Computed values

[DFT (r2SCAN)] amorphous phase of InGaZnO4 (270 K/ps quench), O atom (bonded to 2 Ga and 1 Zn; 2.33 Å from the defect) at an O vacancy with one H 2.7 Å away (charge -1; as H on metal; the missing O was bonded to 1 In, 1 Ga and 1 Zn; the metals nearest to the vacant site are In at 1.3 Å, Ga at 1.6 Å, Zn at 2.7 Å, In at 3.1 Å and Ga at 3.4 Å) (remark: such values missed their lab check; a learned potential made the glass; metals trap two of the electrons, and in HSE06 such forms are almost never as stable as charge +1): C_Q (e²qQ/h) of ¹⁷O = 3.67 MHz, asymmetry ηQ of the quadrupole coupling tensor = 0.50
[DFT (r2SCAN)] gallium zinc oxide (amorphous, 2 Ga per 1 Zn), O atom (neighbours Ga at 1.80 Å (which has 4 O), Ga at 1.89 Å (3 O), Zn at 1.93 Å (4 O); 2.68 Å from the defect) at interstitial H (charge -1; as H on metal; nearest metals Ga at 1.6 Å, Ga at 3.3 Å, Ga at 3.4 Å, Ga at 3.5 Å and Ga at 3.5 Å) (remark: such values missed their lab check; a learned potential made the glass; usually not the lowest form at this charge): C_Q (e²qQ/h) of ¹⁷O = 5.81 MHz, asymmetry ηQ of the quadrupole coupling tensor = 0.38
[LAK on r²SCAN geometries] amorphous In-Ga-Zn oxide (In:Ga:Zn = 3:2:1), O atom (neighbours Ga at 1.86 Å (which has 4 O), In at 2.16 Å (5 O), In at 2.46 Å (6 O); 2.06 Å from the defect) at an O vacancy (charge +2; the missing O was bonded to 2 In and 1 Ga; nearest metals Ga at 2.1 Å, In at 2.4 Å, In at 2.4 Å, In at 3.5 Å and Ga at 3.7 Å) (remark: such values missed their lab check; a learned potential made the glass): C_Q (e²qQ/h) of ¹⁷O = 5.49 MHz, asymmetry ηQ of the quadrupole coupling tensor = 0.33
[HSE06 on r²SCAN geometries] indium gallium oxide (amorphous, 3 In per 1 Ga), O atom (bonded to 3 In and 1 Ga; 3.44 Å from the defect) at an O vacancy (charge +2; the missing O was bonded to 3 In and 1 Ga; nearest metals In at 2.1 Å, Ga at 2.4 Å, In at 2.5 Å, In at 2.7 Å and Ga at 3.3 Å) (remark: such values missed their lab check; a learned potential made the glass): C_Q (e²qQ/h) of ¹⁷O = 3.57 MHz
[HSE06 on r²SCAN geometries] gallium zinc oxide (amorphous, 1 Ga per 5 Zn), O atom (bonded to 2 Ga and 2 Zn; to 1 Ga and 3 Zn without the defect; 2.31 Å from the defect) at an O vacancy (charge 0; the missing O was bonded to 2 Ga and 1 Zn; nearest metals Ga at 1.3 Å, Ga at 1.5 Å, Zn at 2.6 Å, Zn at 3.1 Å and Zn at 3.1 Å) (remark: such values missed their lab check; a learned potential made the glass): C_Q (e²qQ/h) of ¹⁷O = -3.89 MHz
[LAK on r²SCAN geometries] a-In–Ga–Zn–O with cation ratio In:Ga:Zn = 5:1:6, O atom (bonded to 2 In and 2 Zn; 3.99 Å from the defect) at interstitial H (charge +1; as a hydroxyl; nearest metals Ga at 2.6 Å, In at 2.7 Å, In at 2.8 Å, In at 2.9 Å and Zn at 3.3 Å) (remark: such values missed their lab check; a learned potential made the glass): C_Q (e²qQ/h) of ¹⁷O = -1.88 MHz
[DFT (r2SCAN)] a-In–Ga–Zn–O with cation ratio In:Ga:Zn = 3:1:1, O atom (neighbours Ga at 1.94 Å (which has 4 O), Zn at 2.06 Å (4 O), In at 2.20 Å (5 O), In at 2.40 Å (5 O); 2.63 Å from the defect) at an O vacancy (charge +2; the missing O was bonded to 3 In; nearest metals In at 2.2 Å, In at 2.5 Å, In at 3.1 Å, Ga at 3.5 Å and In at 3.5 Å) (remark: such values missed their lab check; a learned potential made the glass; the sign means little, as η is near 1): C_Q (e²qQ/h) of ¹⁷O = 3.46 MHz, asymmetry ηQ of the quadrupole coupling tensor = 0.90
[HSE06 on r²SCAN geometries] Ga2O3 with an amorphous structure, O atom (bonded to 3 Ga; 3.82 Å from the defect) at interstitial H (charge +1; as a hydroxyl; nearest metals Ga at 2.4 Å, Ga at 2.5 Å, Ga at 2.7 Å, Ga at 3.0 Å and Ga at 3.5 Å) (remark: such values missed their lab check; a learned potential made the glass; includes a lasting rearrangement of the glass): C_Q (e²qQ/h) of ¹⁷O = 3.66 MHz
[r²SCAN with semicore states] a-In–Ga–Zn–O with cation ratio In:Ga:Zn = 2:1:2, O atom (bonded to 2 In and 1 Ga at 1.90 to 2.11 Å), undefected host, quenched structure no. 7 (remark: such values missed their lab check; a learned potential made the glass): C_Q (e²qQ/h) of ¹⁷O = 4.13 MHz
[HSE06 on r²SCAN geometries] indium gallium oxide (amorphous, 2 In per 1 Ga), O atom (bonded to 1 In and 2 Ga; 3.03 Å from the defect) at an O vacancy (charge 0; the missing O was bonded to 2 In and 1 Ga; nearest metals In at 1.6 Å, Ga at 1.7 Å, In at 2.6 Å, In at 3.3 Å and In at 3.6 Å) (remark: such values missed their lab check; a learned potential made the glass): C_Q (e²qQ/h) of ¹⁷O = 5.83 MHz
[LAK on r²SCAN geometries] a-In–Ga–Zn–O with cation ratio In:Ga:Zn = 1:3:6, O atom (bonded to 1 Ga and 2 Zn at 1.81 to 1.94 Å), undefected host, quenched structure no. 6 (remark: such values missed their lab check; a learned potential made the glass): C_Q (e²qQ/h) of ¹⁷O = 3.71 MHz
[HSE06 on r²SCAN geometries] a-In–Ga–Zn–O with cation ratio In:Ga:Zn = 2:3:1, O atom (bonded to 2 In and 1 Ga; 1.74 Å from the defect) at interstitial H (charge -1; as a hydroxyl; nearest metals In at 2.6 Å, Ga at 2.6 Å, In at 2.7 Å, Ga at 2.8 Å and In at 2.8 Å) (remark: such values missed their lab check; a learned potential made the glass; metals trap two of the electrons, and in HSE06 such forms are almost never as stable as charge +1; includes a lasting rearrangement of the glass): C_Q (e²qQ/h) of ¹⁷O = 3.88 MHz
[LAK on r²SCAN geometries] amorphous In-Ga oxide (In:Ga = 1:5), O atom (bonded to 2 In and 1 Ga; 3.48 Å from the defect) at interstitial H (charge +1; as a hydroxyl; nearest metals Ga at 2.3 Å, Ga at 2.5 Å, Ga at 2.7 Å, In at 2.9 Å and In at 3.1 Å) (remark: such values missed their lab check; a learned potential made the glass): C_Q (e²qQ/h) of ¹⁷O = 5.73 MHz
[HSE06 on r²SCAN geometries] a-In–Ga–Zn–O with cation ratio In:Ga:Zn = 1:1:4, O atom (bonded to 1 Ga and 2 Zn; to 1 Ga and 3 Zn without the defect; 3.36 Å from the defect) at an O vacancy holding one H (charge -1; as H on metal; the missing O was bonded to 1 In and 3 Zn; nearest metals Zn at 1.7 Å, Zn at 1.9 Å, Zn at 2.0 Å, In at 2.4 Å and Zn at 3.6 Å) (remark: such values missed their lab check; a learned potential made the glass; it may ionize in a larger cell; metals trap two of the electrons, and in HSE06 such forms are almost never as stable as charge +1; includes a lasting rearrangement of the glass): C_Q (e²qQ/h) of ¹⁷O = 4.79 MHz
[HSE06 on r²SCAN geometries] indium gallium oxide (amorphous, 1 In per 2 Ga), O atom (bonded to 2 Ga; 3.53 Å from the defect) at an O vacancy holding one H (charge +1; as H on metal; the missing O was bonded to 2 In and 1 Ga; nearest metals Ga at 1.7 Å, In at 2.1 Å, In at 2.3 Å, Ga at 3.4 Å and Ga at 3.5 Å) (remark: such values missed their lab check; a learned potential made the glass; the sign means little, as η is near 1): C_Q (e²qQ/h) of ¹⁷O = -5.24 MHz
[DFT (r2SCAN)] a-In–Ga–Zn–O with cation ratio In:Ga:Zn = 5:1:3, O atom (neighbours Zn at 2.02 Å (which has 4 O), In at 2.04 Å (4 O), Zn at 2.13 Å (4 O), In at 2.23 Å (6 O); 2.51 Å from the defect) at an O vacancy (charge +2; the missing O was bonded to 2 In and 2 Zn; nearest metals In at 2.1 Å, Zn at 2.2 Å, In at 2.6 Å, Zn at 2.8 Å and In at 3.4 Å) (remark: such values missed their lab check; a learned potential made the glass): C_Q (e²qQ/h) of ¹⁷O = 3.63 MHz, asymmetry ηQ of the quadrupole coupling tensor = 0.36